DFT results

monoclinic AgZnGaS3 [Cm] by r2SCAN => hole mass (along b) 0.42 m_e, hole mass (at 2° from c) 2.9 m_e, hole mass (at 2° from the normal to the bc plane) 9.8 m_e
Rh2PdSn [P4/mmm] by r2SCAN => electrons per atom (filled shells, Sn 5p) 2.5, band centre from the Fermi level (filled shells, Sn 5p) -4.30 eV
orthorhombic Cu4OF5 [Pmn21] by HSE06 => sizes of the largest moments within atomic spheres (Cu) 0.78 μB, sizes of the largest moments within atomic spheres (O) 0.27 μB
orthorhombic Hf3AuN [Cmcm] by r2SCAN => states at Fermi level with spin-orbit coupling 0.53 per eV per atom
Ca4MgGa [C2/c] by r2SCAN => quadrupole coupling size (Ga) 37.6 MHz, highest NQR line (Ga) 19.8 MHz
Zr2FeP [P21/m] by r2SCAN => volume 17.1 Å³ per atom
monoclinic SrPd2In2 [C2/m] by r2SCAN => nearest neighbours (Pd–In) 2.68 Å, nearest neighbours (Sr–Pd) 3.21 Å
Mg6IrZn12 [R-3], 193Ir Mössbauer spectrum by r2SCAN => isomer shift against Ir metal (Ir) -0.12 mm/s
monoclinic Yb2Cd(BO3)2 [C2/m] by r2SCAN => unscreened plasma energy of free electrons 0.92 eV, least unscreened plasma energy over polarisations 0.81 eV, sunlight absorbed by an opaque piece 88 %, daylight through a 10 nm film 91 %, width of hyperbolic range 0.00 eV, mean interband ε2 from 800 to 2500 nm 2.6
triclinic C31H26N2O4S2 [P1] by r2SCAN+rVV10 => hole mass (along a) 17 m_e
monoclinic KAg3Se2 [C2/m] by r2SCAN shifted to the HSE06 gap => theoretical onset above band gap 0.14 eV, onset of direct absorption at 10 per μm 1.97 eV, direct absorption at 589 nm 12 per μm, efficiency of an ideal solar cell 0.5 μm thick by direct absorption 21.9 %
hexagonal ScCuGa [P-62m] by r2SCAN => states at the Fermi level 0.32 per eV per atom